Computed values

## the aqueous cleavage of the Al-As bond of Al(OH)2(H2O)-AsH2 (a cluster model of AlAs) by H3PO4, 3 further explicit waters, etchant at 1 mol/L, a path on which the metal first binds the new group
PBE0-D3(BJ)/SMD//B3LYP-D4 results
remark: this method missed its lab check; the change with temperature is unreliable; the metal has fewer neighbors than in many solids, so may react far more easily than its film; the metal may hold too few waters; ωB97M-V's barriers on metals are below measured ones
log10 of the Eyring rate per bond in s⁻¹ (80 °C, 1 mol/L of etchant): 6.9
log10 of the Eyring rate per bond in s⁻¹ (160 °C, 1 mol/L of etchant): 7.8

## P-4m2 phase of Si$_3$Ge with thallium substituted for 2.08% of its silicon atoms (7.5×10²⁰ dopants per cm³), ordered alloy, periodic array of neutral dopants, site beside 2 Si and 2 Ge, at the undoped r2SCAN lattice, site symmetry mm2, no spin-orbit coupling
TASK on r2SCAN geometries results
remark: not checked against measurements; another form is close in energy, and other methods may prefer it; the mass is rough, as the band is strongly mixed
band velocity relative to the undoped band's (corrected for the array's band folding, at the Fermi surface): 0.94

## hydroxylated β-Ga2O3(010), with 5.8 terminal OH and 5.8 bridging OH per nm², after adsorbing 2.9 HF per nm², removal of one surface atom as H2O(g), 1.37 nm² cell
r2SCAN+rVV10 results
remark: not checked against measurements; an upper bound; the starting surface has a lower form
removal energy (at the easiest site found, with any ligands taken from the surface): 1.07 eV

## Zn migration along the N-terminated Rh(111)/TiN(111) coincidence interface, matched at 16:13 surface cells, rotated by 13.9°, TiN strained by -0.4% and -0.4%
r²SCAN results
remark: this method missed its lab check; an idealized interface
migration barrier of the pair of substitutional Zn and a vacancy on Rh sites (along [-101]): 1.58 eV
migration barrier of the pair of substitutional Zn and a vacancy on Rh sites (along [1-21]): 1.58 eV

## Mo in No. 229, randomly distributed Sb_Mo substitutional defects, 3.0 per 100 lattice sites
r2SCAN on PBEsol geometries results
rough share of the projected density of states at the Fermi level (on Mo): 99 %
rough share of the projected density of states at the Fermi level (on Sb): 1 %

## amorphous In2O3, O atom (bonded to 3 In; 3.30 Å from the defect) at an O vacancy (charge 0; the missing O was bonded to 4 In; nearest metals In at 1.9 Å, In at 2.0 Å, In at 2.4 Å, In at 2.5 Å and In at 3.6 Å)
r²SCAN results
remark: such values missed their lab check; a learned potential made the glass; it may ionize in a larger cell
quadrupole coupling C_Q of ¹⁷O: 5.84 MHz
field-gradient asymmetry η: 0.30

## bare Pd(111) slab, surface Pd atom (bonded to 9 Pd, and to N of the adsorbate; 0.2 Å above the adsorbate-free surface's top heavy atom) beside intact adsorbed SiMe3(NMe2), coverage 0.95 per nm²
r2SCAN+rVV10 results
shortest bond length Pd-Pd: 2.77 Å
longest bond length Pd-Pd: 2.89 Å
bond length Pd-N (to the adsorbate): 2.28 Å

## the reaction Hf(N(CH3)2)2Cp(NH)* → Hf(HN(CH3)2)(N(CH3)2)CpN* on Hf/N-terminated HfN(100)
RPBE//rev-vdW-DF2 results
remark: this method puts whole depositions too far uphill
reaction energy (each species adsorbed separately): 0.97 eV